According to vdW-DF-cx, SrTi$_2$HfO$_6$ [R32] has a density of states within about 0.2 eV of the Fermi level of 0.403 states/eV per atom, a spin polarisation near the Fermi level of 47.62 % and a largest spin moment on one atom of 0.635 μB.
According to RPBE, NiAs-type molybdenum mononitride [P6$_3$/mmc] (remark: doubtful: the k-mesh, or the interpolation on it, may be too coarse) has a density of states within about 0.2 eV of the Fermi level of 0.476 states/eV per atom and a mean Fermi velocity of 6.842 10⁵ m/s.
At the DFT-r2SCAN level, AlB2-type yttrium diboride [P6/mmm] shows a density of states within about 0.2 eV of the Fermi level of 0.286 states/eV per atom and a mean Fermi velocity of 6.507 10⁵ m/s.
At the DFT-PBE level, TiCoNi$_2$Al$_2$ [P3m1] (biaxial ε$_∥$ = +2%, (0001) plane) shows a density of states within about 0.2 eV of the Fermi level of 0.836 states/eV per atom, an energy relative to the unstrained cell of 10.37 meV/atom and a mean in-plane stress, positive in tension of 6.653 GPa.
According to DFT-r2SCAN, CoNiGeSi [Pmm2] (-3% equibiaxial strain in (100), other strain components zero) (remark: doubtful: the average over energy may be far from the value at the Fermi level itself, and can even change the other way) has a density of states within about 0.2 eV of the Fermi level of 0.483 states/eV per atom.
At the DFT (LDA) level, MoReS$_3$Se [P3m1] (biaxial ε$_∥$ = +1%, (0001) plane) shows a density of states within about 0.2 eV of the Fermi level of 0.451 states/eV per atom.
At the DFT-PBEsol level, ordered Zr$_{0.5}$Ti$_{0.5}$Si [Pmc2$_1$] ([001] axis strained uniaxially by +0.5%) shows a density of states within about 0.2 eV of the Fermi level of 0.295 states/eV per atom, an energy relative to the unstrained cell of 0.202 meV/atom and a uniaxial stress, positive in tension of 0.870 GPa.
According to DFT (LDA), YV$_2$CoH$_6$ [Amm2] has a density of states within about 0.2 eV of the Fermi level of 0.500 states/eV per atom, a spin polarisation near the Fermi level of -6.49 % and a largest spin moment on one atom of 0.365 μB.